When a neutral vacant nitrogen site (next to 2 Al and 2 Ga) in Ga4Al2N3P3 (space group P2, No. 3) (24-atom simulation cell, with respect to the elemental phases) is calculated with SevenNet-l3i5+D3(BJ) (machine-learned potential), the E_form is 2.52 eV.
When Ag4In5 (space group C2/m, No. 12) is calculated with DFT (LDA) (remark: doubtful: it includes the strain energy of another functional's geometry), the heat of formation is 0.01 eV atom⁻¹.
When Co2Ga2Sn (space group P-3m1, No. 164) is calculated with DFT-r2SCAN, the density of states within about 0.2 eV of the Fermi energy is 0.703 states/eV per atom.
Experimentally, KCN (Fm-3m) has a formation enthalpy of -113 kJ/mol (298 K). We ran r2SCAN+rVV10 on KCN (space group Pmmn) (remark: doubtful: it includes the strain energy of another functional's geometry) and found that its heat of formation is -0.42 eV atom⁻¹.
We ran r2SCAN-L on a neutral V-on-Mo antisite (next to 8 Mo) in VMo6 (space group R-3m) (28-atom cell, Mo-rich) (remark: doubtful: it includes the strain energy of another functional's geometry) and found that its E_form is 0.09 eV.
We ran TM on Rh8Pt (space group I4/mmm, No. 139) and found that its density of states within about 0.2 eV of the Fermi energy is 1.398 states/eV per atom.
When a (010) slab of CaAg2GeF8 (space group Cmmm, No. 65) (t_film = 7.6 Å) is calculated with DFT-HSE06, the average nearest-neighbour interatomic distance is 1.984 Å, the film thickness measured between the outermost atomic centers is 6.553 Å and the separation of the closest pair of atoms is 1.799 Å.
We ran DFT-PBEsol on RbSrCl2Br (space group P4/mbm) and found that its stiffness matrix element C33 is 55.95 GPa, its stiffness matrix element C44 is 7.07 GPa, its Poisson's ratio from the Hill-averaged bulk and shear moduli is 0.305, its vL (polycrystal) is 3.277 km s⁻¹, its speed of sound (shear waves, polycrystal) is 1.736 km s⁻¹ and its Debye temperature from elastic constants is 177.6 K.
When CaCu3Si2Ge2O12 (space group C2/m, No. 12) is calculated with GAM, the V/N is 9.4 Å3/atom.
When LaScVAsO8 (space group I-4m2, No. 119) is calculated with DFT-r2SCAN, the CBM effective mass is 1.84 m_0.
We ran DFT (LDA) on a selenium-for-tellurium substitution in TiSTe (space group P2/m, No. 10) (1 out of 8) and found that its density of states within about 0.4 eV of the Fermi energy is 0.453 states/eV per atom.
We ran DFT-HSE06 on the (010) surface of Rh4NiZn (space group C2/m) (15.7 Å film) and found that its computed electronic band gap is 0.00 eV.
When a (100) slab of Pt4Cu5Al (space group P-1, No. 2) (t_film = 8.4 Å) is calculated with HSEsol (remark: doubtful: it includes the strain energy of another functional's geometry), the γ_surf is 2.02 J m⁻².
We ran DFT-PBEsol on a neutral vacant gallium site (site 4 of 5) in In2Ga5Sb7 (space group R3m, No. 160) (42-atom simulation cell, with respect to the elemental phases) (remark: doubtful) and found that its E_form is 2.04 eV.
We ran HSE12 on a (100) slab of HgZn2Te3 (space group I-4m2, No. 119) (t_film = 4.4 Å) and found that its electron affinity is 3.12 eV.
We ran DFT-PBEsol on Sc2BiSbO8 (space group Immm, No. 71) and found that its CBM effective mass is 0.28 m_0.